DFT results

CuAuIn4 (P4/mmm)
functional: mBEEF
E_form: -0.24 eV atom⁻¹

Ba3BeN2O (P4/mmm)
functional: SevenNet-0 (machine-learned potential)
E_form: -1.26 eV atom⁻¹

HfZr2SnO8 (P-42m)
functional: r²SCAN+D3(BJ)-ATM
remark: doubtful: it includes the strain energy of another functional's geometry
E_form: -3.28 eV atom⁻¹

Mg5CdO6 (P-6m2)
functional: DFT-PBEsol
E_form: -2.41 eV atom⁻¹

TaNb2P3 (Imm2)
functional: OFR2
remark: doubtful: it includes the strain energy of another functional's geometry
E_form: -1.02 eV atom⁻¹

GaAl3AsP2Sb (Cm)
functional: DFT (LDA)
E_form: -0.38 eV atom⁻¹

RbBaSb (P63/mmc)
functional: AM05
E_form: -0.88 eV atom⁻¹

IrRhIn2 (P4/mmm)
functional: RPA@r²SCAN
E_form: -0.33 eV atom⁻¹

Pb3ZnSe2Te2 (Amm2)
functional: PET-OMAD-S (machine-learned potential)
E_form: -0.39 eV atom⁻¹

Ga5P2AsSb2 (I-4m2)
functional: DFT-HSE06
E_form: -0.34 eV atom⁻¹

Nb4GeSn3 (P-43m)
functional: PET-OMat-S (machine-learned potential)
E_form: 1.20 eV atom⁻¹

Na2HPS4 (Cm)
functional: DFT-PBEsol
E_form: -0.67 eV atom⁻¹

RhB2 (Pmmn)
functional: DFT (LDA)
E_form: -0.15 eV atom⁻¹

Mg2HgZn3Te6 (P3m1)
functional: MACE-MPA-0 (machine-learned potential)
E_form: -0.57 eV atom⁻¹

Hf2Zn3Ga (Pmm2)
functional: DFT-r2SCAN
E_form: -0.37 eV atom⁻¹

Zr4RhGa (I422)
functional: DFT-PBEsol
E_form: -0.53 eV atom⁻¹

Ca3NF3 (Pm-3m)
functional: DFT-PBEsol
E_form: -2.89 eV atom⁻¹

Mg2Cd3S4Se (R3m)
functional: DFT (LDA)
E_form: -0.93 eV atom⁻¹

In2Al3P4Sb (Cm)
functional: MACE-MPA-0 (machine-learned potential)
E_form: -0.38 eV atom⁻¹

Cu2TeI5Br (P1)
functional: r²SCAN+rVV10
E_form: -0.43 eV atom⁻¹

NaAgF6 (R-3)
functional: DFT-r2SCAN
E_form: -1.44 eV atom⁻¹

Sr2Bi2O2S3 (C2/m)
functional: DFT-r2SCAN
E_form: -1.73 eV atom⁻¹

PTe (I4/mmm)
functional: DFT (LDA)
E_form: 0.22 eV atom⁻¹

Ti3WCN (Imm2)
functional: DFT-PBEsol
E_form: -0.87 eV atom⁻¹

Cd3Mg2STe4 (Imm2)
functional: DFT-r2SCAN
E_form: -0.80 eV atom⁻¹

W2Ti (Cmmm)
functional: PET-OMat-S (machine-learned potential)
E_form: 0.00 eV atom⁻¹

SrLa2Cu (P4mm)
functional: PBEsol+D3(BJ)
E_form: 0.06 eV atom⁻¹

MgPd2Cd (Fm-3m)
functional: DFT-r2SCAN
E_form: -0.59 eV atom⁻¹

MgAg2Sn (P4/mmm)
functional: SevenNet-l3i5 (machine-learned potential)
E_form: -0.12 eV atom⁻¹

Ru3PdAl4 (Im-3m)
functional: DFT-PBEsol
E_form: -0.75 eV atom⁻¹

KBiS2 (R3m)
functional: DFT-r2SCAN
E_form: -0.91 eV atom⁻¹

WTaNbMo3 (Cmm2)
functional: rev-vdW-DF2
E_form: -0.07 eV atom⁻¹